First-principles data

With DD-PBE0 on HSE06 geometries, we obtain for a pair made of yttrium at the lanthanum position and zirconium at the lanthanum position in hexagonal lanthanum sesquioxide (charge 0, spin 1/2, about Cs symmetry, nucleus: La with 7 O at 2.37 to 2.97 Å, 3.62 Å from the atom with the most spin, mean of 2 alike) (remark: this charge is never the stable one) a net spin on the atom (in its Voronoi cell) of 0.060 electrons.

With PBEsol on HSE06 geometries, we obtain for Ag on Si's site in 4H-SiC in P63mc (4H polytype, charge -2, spin 1/2, on the hexagonal site of Si, about C1 symmetry, nucleus: Si with 4 C at 1.83 to 1.90 Å, 4.94 Å from the atom with the most spin) a net spin on the atom (in its Voronoi cell) of 0.020 electrons.

With HSE06, we obtain for a pair made of nitrogen at the oxygen position and interstitial hydrogen in HfO₂ (hafnium(IV) oxide) in Pca2₁ (charge -1, spin 1/2, on the O site with 3 Hf at a mean 2.10 Å, about C1 symmetry, nucleus: Hf with 7 O at 2.07 to 2.39 Å, 3.21 Å from the atom with the most spin) (remark: this charge is never the stable one; the electron may be partly the host's own) a net spin on the atom (in its Voronoi cell) of 0.226 electrons, a net s spin on the atom (in its PAW sphere) of 0.002 electrons, a net p spin on the atom (in its PAW sphere) of 0.002 electrons and a net d spin on the atom (in its PAW sphere) of 0.196 electrons.

With r2SCAN on HSE06 geometries, we obtain for a pair made of substitutional indium and substitutional platinum in Si (elemental silicon) (charge 0, spin 1/2, about Cs symmetry, nucleus: Si with 1 Pt at 2.32 Å and 3 Si at 2.34 to 2.39 Å, 4.02 Å from the atom with the most spin, mean of 2 alike) a net spin on the atom (in its Voronoi cell) of 0.064 electrons.

With r2SCAN on HSE06 geometries, we obtain for a pair made of hafnium at the zirconium position and silicon at the zirconium position in monoclinic zirconium(IV) oxide (charge -1, spin 1/2, about C1 symmetry, nucleus: Si with 3 O at 1.66 to 1.69 Å, part of the defect and with the most spin) a net spin on the atom (in its Voronoi cell) of 0.612 electrons.

Calculations on La on Al's site next to Mg on Al's site in alpha-Al2O3 in R-3c (charge 0, spin 1/2, about C1 symmetry, nucleus: La with 10 O at 2.14 to 3.01 Å, part of the defect, 4.1 Å from the atom with the most spin) with HSE06 yield a net spin on the atom (in its Voronoi cell) of 0.033 electrons, a net s spin on the atom (in its PAW sphere) of 0.003 electrons, a net p spin on the atom (in its PAW sphere) of 0.022 electrons, a net d spin on the atom (in its PAW sphere) of 0.010 electrons and a net f spin on the atom (in its PAW sphere) of 0.003 electrons.

With r2SCAN on HSE06 geometries, we obtain for a pair made of a single vacancy and a single vacancy in diamond (carbon) (charge -1, spin 1/2, about Cs symmetry, nucleus: C with 4 C at 1.54 to 1.55 Å, 2.46 Å from the atom with the most spin, mean of 2 alike) (remark: may be spin-contaminated) a net spin on the atom (in its Voronoi cell) of 0.027 electrons.

Calculations on a pair made of carbon at the oxygen position and tungsten at the hafnium position in ordered Hf₀.₅Zr₀.₅O₂ in Pc (polar orthorhombic phase, Hf and Zr in alternate (001) planes, charge -1, spin 1/2, on the O site with 1 Hf and 2 Zr at a mean 2.11 Å, about C1 symmetry, nucleus: W with 1 C at 1.79 Å and 5 O at 2.02 to 2.35 Å, part of the defect and with the most spin) with r2SCAN on HSE06 geometries yield a net spin on the atom (in its Voronoi cell) of 0.793 electrons.

With HSE06, we obtain for a pair made of fluorine at the oxygen position and interstitial hydrogen in cubic yttrium sesquioxide (charge -1, spin 1/2, about C1 symmetry, nucleus: Y with 6 O at 2.24 to 2.38 Å, 3.66 Å from the atom with the most spin) a net spin on the atom (in its Voronoi cell) of 0.141 electrons, a net s spin on the atom (in its PAW sphere) of 0.006 electrons, a net p spin on the atom (in its PAW sphere) of 0.022 electrons, a net d spin on the atom (in its PAW sphere) of 0.066 electrons and a net f spin on the atom (in its PAW sphere) of 0.005 electrons.